Computed values

* tetragonal Hf2TiAg [#123]: r2SCAN+rVV10 DOS near E_F (about ±0.2 eV) 0.836 states/eV per atom, mean Fermi speed 2.713 10⁵ m/s
* SbAu3 [Pmmn]: HSE06 hybrid DFT DOS near E_F (about ±0.2 eV) 0.301 states/eV per atom
* orthorhombic PtSbTe [#31]: r2SCAN meta-GGA DOS near E_F (about ±0.2 eV) 0.505 states/eV per atom, ħω_p (directional average) 4.428 eV, direction-averaged resistivity scaling figure of merit (ρ_0λ) 16.12 10⁻¹⁶ Ω m²
* CaCuAl [P-62m]: mBEEF DOS near E_F (about ±0.2 eV) 0.518 states/eV per atom